Calculated properties

pristine amorphous HfO₂, reaction Mo(CO)6 → Mo(CO)5* + CO, 1.19 nm² cell, gas at 10 Pa by transition-state theory on HSE06-D3(BJ)//r²SCAN+rVV10 (remark: r2SCAN+rVV10 missed its lab check on sticking probabilities; one patch of a glass that a learned potential made) → log10 of the net rate per site in s⁻¹, ignoring competing reactions (150 °C) 0.8, log10 of the net rate per site in s⁻¹, ignoring competing reactions (250 °C) 0.6, log10 of the net rate per site in s⁻¹, ignoring competing reactions (350 °C) 0.4, log10 of the net rate per site in s⁻¹, ignoring competing reactions (450 °C) 0.2